DFT results

IGZO (InGaZnO4) (R3m), (0001) biaxial strain, ε = -1.5%; GGA-PBE; lattice strain perpendicular to the (0001) planes 1.394 %
LuPdIn (P-62m), -1% biaxial strain in the (0001) plane; r²SCAN; lattice strain perpendicular to the (0001) planes 1.232 %
W4S3Se5 (P3m1), (0001) biaxial strain, ε = -3%; PBE+D3(BJ); lattice strain perpendicular to the (0001) planes 1.110 %
In3P2Sb (P3m1), (0001) biaxial strain, ε = -1%; GGA-PBEsol; lattice strain perpendicular to the (0001) planes 0.617 %
lead tin titanium oxide (Pb2SnTiO6) (R3m), (0001) biaxial strain, ε = -1%; GGA-PBE; lattice strain perpendicular to the (0001) planes 0.637 %
Ta4WC5 (R-3m), -1.5% biaxial strain in the (0001) plane; GGA-PBE; lattice strain perpendicular to the (0001) planes 1.272 %
barium cadmium phosphide (BaCd2P2) (P-3m1), (0001) biaxial strain, ε = -0.8%; GGA-PBE; lattice strain perpendicular to the (0001) planes 0.511 %
W4S5Se3 (P3m1), (0001) biaxial strain, ε = -0.5%; PBE+D3(BJ); lattice strain perpendicular to the (0001) planes 0.183 %
intermetallic Ag2InSn (P3m1), (0001) biaxial strain, ε = -1.6%; GGA-PBEsol; lattice strain perpendicular to the (0001) planes 1.186 %
tungsten molybdenum rhenium sulfide (WMo2ReS8) (P3m1), (0001) biaxial strain, ε = +1.2%; PBE+D3(BJ); lattice strain perpendicular to the (0001) planes -0.530 %
Mn2ZrTiO6 (R3), +2.4% biaxial strain in the (0001) plane; GGA-PBEsol (remark: not the ground state); lattice strain perpendicular to the (0001) planes -2.275 %
Ga4Te3S (P3m1), (0001) biaxial strain, ε = -2%; PBE+D3(BJ); lattice strain perpendicular to the (0001) planes 1.216 %
molybdenum titanium sulfide (MoTiS4) (P-3m1), (0001) biaxial strain, ε = +1.5%; PBE+D3(BJ); lattice strain perpendicular to the (0001) planes -0.540 %
delafossite copper indium oxide (R-3m), (0001) biaxial strain, ε = +1%; GGA-PBE (remark: doubtful); lattice strain perpendicular to the (0001) planes -0.595 %
hexagonal boron nitride, (0001) biaxial strain, ε = +1.5%; r²SCAN+rVV10; lattice strain perpendicular to the (0001) planes 0.362 %
tantalum tungsten molybdenum selenide (TaWMo2Se8) (P-6m2), (0001) biaxial strain, ε = -2.4%; PBE+D3(BJ); lattice strain perpendicular to the (0001) planes 0.918 %
Al3Ga3P5As (P3m1), (0001) biaxial strain, ε = -0.5%; GGA-PBEsol; lattice strain perpendicular to the (0001) planes 0.226 %
NiAs-type MoN (P63/mmc), +1% biaxial strain in the (0001) plane; GGA-PBEsol; lattice strain perpendicular to the (0001) planes -0.587 %
Ga6AsN5 (P31m), (0001) biaxial strain, ε = +0.8%; GGA-PBE; lattice strain perpendicular to the (0001) planes -0.359 %
18R-ZnS (R3m), +1.5% biaxial strain in the (0001) plane; GGA-PBE; lattice strain perpendicular to the (0001) planes -0.859 %
Sc2Se2Te (R3m), (0001) biaxial strain, ε = -1%; PBE+D3(BJ); lattice strain perpendicular to the (0001) planes 0.546 %
intermetallic AuAg3In (R3m), (0001) biaxial strain, ε = +1.5%; GGA-PBEsol; lattice strain perpendicular to the (0001) planes -1.447 %
Y2InGaO6 (P-6m2), -2% biaxial strain in the (0001) plane; GGA-PBEsol; lattice strain perpendicular to the (0001) planes 2.266 %
intermetallic RuAu4 (R-3m), (0001) biaxial strain, ε = -0.75%; GGA-PBE; lattice strain perpendicular to the (0001) planes 0.908 %